r2SCAN+rVV10 predicts that BaBr2 (Pbca) has a calculated min. direct gap of 5.09 eV.

r2SCAN+rVV10, averaged at 300 K predicts that Hf2CoIrBi2 (I-42d) has an average effective mass of holes of 0.50 m₀.

r2SCAN+rVV10 gives LiCuO2 (P41212) a net spin moment of 0.00 μB per atom.

r2SCAN+rVV10 predicts that PbLaCuSe2S (Cmcm) has a net spin moment of 0.00 μB per atom.

PBEsol with the coupling to phonons gives Ti3C2O (P6_3/mmc) a linear specific heat coefficient of 5.10 mJ/(mol K²).

DFT-r2SCAN predicts that KBa4Zn2Al3Bi (P3m1) has a net spin moment of 0.00 μB per atom.

r2SCAN+rVV10 predicts that Na2InPb (P4/mmm) has a mean atomic volume of 26.4 Å³ per atom.

DFT-r2SCAN predicts that TcSb2 (Pnnm) has a net spin moment of 0.33 μB per atom.

DFT-r2SCAN predicts that Y2O2(CN2) (P-3m1) has an effective mass of electrons of 0.82 m₀.

DFT-PBEsol predicts that Cs2PoSeS (Imm2) has a static k value of 21.5.

r2SCAN+rVV10 gives CsGdS4 (P4/nbm) a maximum local magnetic moment of 6.99 μB, a magnetisation μ_0M of 0.00 T and a magnetic energy difference ΔE = E_other − E_FM (lowest-energy other order) of -4 meV per magnetic atom.

evGW0 gives Li2MgBr4 (I-42m) a calculated band gap of 7.87 eV.

DFT-r2SCAN gives HfZr (P-6m2) a formation enthalpy of -0.01 eV per atom.

DFT-r2SCAN gives ScGa3O6 (R3) a net spin moment of 0.00 μB per atom.

DFT-HSE06 predicts that Cd2SiO4 (I-4) has a mean atomic volume of 15.4 Å³ per atom.

r2SCAN with spin-orbit coupling gives Ba2SbTe2F3 (Aem2) a ΔE_valley (VBM, r2SCAN) of 0.000 meV.

DFT-r2SCAN predicts that BaHg(SCN)4 (I-4) has a high-frequency dielectric constant of 3.53, a lowest zone-center optical phonon frequency of 14 cm⁻¹ and a max. Gamma-point phonon frequency (incl. LO/TO splitting) of 2151 cm⁻¹.

r2SCAN+rVV10 gives Tl2GeI4 (P21212) a mean atomic volume of 39.4 Å³ per atom.

DFT-r2SCAN gives TlPm2I2 (R-3m) a width of the hyperbolic energy window of 0.14 eV, a C*_ab of 12, a lightness index L* of 58, an a* of -2, a b* of 12 and a smallest principal value of ħω_p of 0.13 eV.

DFT-PBEsol gives YRhH3 (Pm-3m) a formation enthalpy of -0.66 eV per atom.

r2SCAN, from the optical spectrum predicts that MgHfB4 (P6/mmm) has a Drude plasma frequency of 4.89 eV.

DFT-r2SCAN gives ZnC2O4 (P2_1/c) a high-frequency dielectric constant of 3.04.

r2SCAN+rVV10 predicts that beta-AgI (P6_3mc) has a formation enthalpy of -0.25 eV per atom. Measurements on AgI (P63mc) find a formation enthalpy of -14.9 kcal/mol, or -0.323 eV/atom (hexagonal).

Boltzmann equation in r2SCAN predicts that Rb3CuTiS4 (C2) (temperature: 300) has a lattice thermal conductivity (κ_xx + κ_yy + κ_zz)/3 at 300 K (r2SCAN, BTE) of 0.49 W m⁻¹ K⁻¹.